Computed values

| crystal | space group | case | theory | remark | result | lab value |
|---|---|---|---|---|---|---|
| Y2Pt6P | R-3m | - | r²SCAN+SOC | - | computed band gap 0.0 eV | - |
| Nb2Co3Sn | P63/mmc | - | HSE | doubtful: it includes the strain energy of another functional's geometry | formation energy 0.3 eV per atom | - |
| Mn3Rh2Se8 | C2/m | - | r²SCAN | not the ground state | mean distance from Rh to its 6 nearest neighbours 2.505 Å | - |
| NbCoP | P-62m | (10-10) surface plane, 10.4 Å thick film | GGA-PBEsol | - | work function 3.9 eV | - |
| CaAu2GaGe | P4/nmm | neutral Au-on-Ca antisite, 30-atom cell | GGA-PBEsol | - | density of states within about 0.4 eV of the Fermi level 0.407 states/eV per atom | - |
| IrSi | P21/c | - | optB88-vdW | doubtful: it includes the strain energy of another functional's geometry | formation energy -0.5 eV per atom | IrSi (Pnma): formation enthalpy -134 kJ/mol (298 K) |
| Ti3WSi8 | C222 | neutral silicon-site vacancy (next to 5 Si, 4 Ti and 1 W), relative to the pure elements, supercell of 24 atoms | optB86b-vdW | doubtful: it includes the strain energy of another functional's geometry | formation energy 2.0 eV | - |
| ZrNbZn6 | P4/mmm | neutral zinc-site vacancy (next to 4 Nb and 8 Zn), relative to the pure elements, supercell of 32 atoms | GGA-PBEsol | - | formation energy 2.4 eV | - |